Simulation summary

Formula	Symmetry	System	Functional	Remark	Result	observed
ScNbSi2	Pmn21	-	DFT (PBE)	-	cell volume per atom 17 Å³ per atom	-
ordered Sn0.125Ge0.125Si0.75	Amm2	[010] axis strained uniaxially by -1.6%	r2SCAN meta-GGA	-	longest Sn bond length in the first coordination shell 2.524 Å; average transverse strain 0.327 %	-
C	Fd-3m	-	WC	without LO-TO splitting	top zone-centre optical mode 1305 1/cm	highest zone-centre phonon 1332 cm⁻¹ (diamond, single crystal, Raman)
NaFeF3	Cmcm	spin polarization neglected	PBEsol+U	doubtful: it includes the strain energy of another functional's geometry	total energy with respect to the ferromagnetically initialised solution 1996 meV per Fe atom	-
WCr2Si6	C222	(001)-plane biaxial strain: +2%	MACE-MPA-0+D3(BJ) (machine-learned potential)	-	ΔE vs. the undeformed cell 13.54 meV per atom; half-trace of the in-plane stress tensor (compression negative) 8.541 GPa	-
HfSiO4	C2/m	-	HSEsol	-	calculated electronic band gap 6.5 eV	HfSiO4 (amorphous): band gap 6.0 eV
Cu2AlGaO4	P-3m1	-	DFT (PBEsol)	-	cell volume per atom 10 Å³ per atom	-
Ti8CN3	C222	(001)-plane biaxial strain: +1.2%	MS2	-	D(E) averaged from about 0.4 eV below to about 0.4 eV above EF 0.495 states/eV per atom	-
ZrTi3Si2Ge2	Pmm2	at 16 GPa	DFT-LDA	-	cell volume per atom 14 Å³ per atom	-
rhombohedral WS2	-	[0001] axis strained uniaxially by -1%	HSE06@PBE	-	calculated minimum vertical band gap 2.438 eV	unstrained WS2 (3R, R3m): smallest direct gap 2.06 eV (77 K, A exciton transition energy, exciton binding not added)
Ti2NbVO8	Immm	-2.4% biaxial strain in the (010) plane	PBE+rVV10L	-	net magnetization 0.2 μ_B/atom	-
ScGaAl2N4	Cm	(010)-plane biaxial strain: +0.8%	DFT (PBE)	-	cell parameter a 11.95 Å; length of lattice vector b 3.227 Å; c 5.664 Å; theoretical density 3.878 g/cm3; average nearest-neighbor distance ⟨dNN⟩ 1.941 Å; shortest Ga nearest-neighbour distance 1.950 Å	-